r2SCAN meta-GGA predicts that tetragonal In-Ni-Sn compound InNiSn [P4/nmm] has a bulk resistivity × MFP, c direction of 20.53 10⁻¹⁶ Ω m².
r2SCAN meta-GGA gives tetragonal Nb-Cu-Al compound NbCuAl [P4/nmm] a bulk resistivity × MFP, c direction of 24.31 10⁻¹⁶ Ω m².
DFT (PBEsol) gives tetragonal Co2CaGeP [I4mm] (lattice fixed to that of SrCo2GeP) a bulk resistivity × MFP, c direction of 15.04 10⁻¹⁶ Ω m².
DFT (PBEsol) gives tetragonal platinum aluminum germanide PtAl4Ge [P4/mmm] a bulk resistivity × MFP, c direction of 23.20 10⁻¹⁶ Ω m².
r2SCAN meta-GGA predicts that tetragonal yttrium ruthenium copper carbide YRu2Cu2C [P4/mmm] (lattice fixed to that of YRu2Zn2C) has a bulk resistivity × MFP, c direction of 12.97 10⁻¹⁶ Ω m².
r2SCAN meta-GGA predicts that tetragonal barium gold indium germanide BaAuInGe2 [I4mm] (lattice fixed to that of BaAuAlGe2) has a bulk resistivity × MFP, c direction of 25.45 10⁻¹⁶ Ω m².
r2SCAN meta-GGA gives tetragonal Ti-Cu-Ag compound Ti4CuAg [P4/mmm] a bulk resistivity × MFP, c direction of 23.87 10⁻¹⁶ Ω m².
DFT (PBEsol) gives TaGeSi [P4/mmm] a bulk resistivity × MFP, c direction of 17.23 10⁻¹⁶ Ω m².
r2SCAN meta-GGA predicts that In2AlP3 [P-3m1] (-1% biaxial strain in the (0001) plane) has a bulk resistivity × MFP, c direction of 13.80 10⁻¹⁶ Ω m², an energy relative to the unstrained structure of 1.809 meV atom⁻¹ and an average in-plane stress (tensile positive) of -1.616 GPa.
DFT (PBEsol) predicts that rhombohedral Au [R-3m] has a bulk resistivity × MFP, c direction of 8.989 10⁻¹⁶ Ω m².
DFT (PBEsol) predicts that hexagonal Ti-Cu-Pt compound TiCuPt [P63/mmc] (lattice fixed to that of TiIrPt) has a bulk resistivity × MFP, c direction of 5.659 10⁻¹⁶ Ω m².
DFT (PBEsol) predicts that tetragonal Ta-Ag-Ga compound TaAgGa [P4/nmm] (lattice fixed to that of VAgGa) has a bulk resistivity × MFP, c direction of 47.33 10⁻¹⁶ Ω m².